DFT results

Crystal; Space group; Case; Method; Remark; Result; expt.
hexagonal Gd6FeSb2; No. 189; (10-10) facet; r²SCAN; -; surface energy 0.92 J m-2; -
hexagonal CaGe3O4; No. 190; (11-20) facet; r²SCAN; -; surface energy 0.44 J m-2; -
CaNdTe2; P4/nmm; -; r2SCAN+rVV10; -; "elongation of the Wulff shape 1; flatness of the equilibrium crystal habit 1.098; surface area fraction of the dominant form on the equilibrium crystal shape 65 %; area-averaged γ of the equilibrium crystal shape (ECS) 0.50 J m-2; energy of formation for a particle 5 nanometres in size -1.663 eV atom⁻¹; sphericity (Wulff construction) 0.81"; -
tetragonal Hf2Rh; No. 139; -; r²SCAN; -; net spin moment 0.00 μB per atom; -
orthorhombic BaTi4O9; No. 59; -; HSE06; -; calculated energy gap 4.44 eV; band gap 3.7 eV
hexagonal Hf3ZrN4; No. 194; selenium interstitial; r²SCAN; with one N atom pushed out of its site, with the framework broken; Eb of one added Se atom -6.88 eV; -
tetragonal Cu2InBSe4; No. 82; pair: B In; a learned potential; -; "lowest energy to swap two atoms with a machine-learned force field (MLFF-optimized cells, not reoptimized by DFT) 0.56 eV; machine-learned potential energy difference, lowest competing ordering minus the given structure, in cells relaxed by that potential and not by DFT (smallest cells, or any size if clearly below that structure) -2 meV per atom"; -
cubic Cu6TaNbSe8; No. 216; (3 1 1) facet; r²SCAN; may be polar; surface energy 0.61 J m-2; -
orthorhombic RuNbO4; No. 65; -; r²SCAN; -; "shear modulus 84 GPa; Young's modulus E 227 GPa"; -
tetragonal MnRh4; No. 87; -; r²SCAN; -; "shear modulus 124 GPa; Young's modulus E 315 GPa"; -
tetragonal Mn2CoB2; No. 127; -; r²SCAN; -; atomic volume 9.1 A^3/atom; -
orthorhombic HfZr2N4; No. 62; -; r²SCAN; -; "volumetric mass density 8.43 g cm⁻³; energy above the lowest-energy combination of other phases 78 meV per atom; cohesive energy per atom 7.03 eV atom⁻¹"; -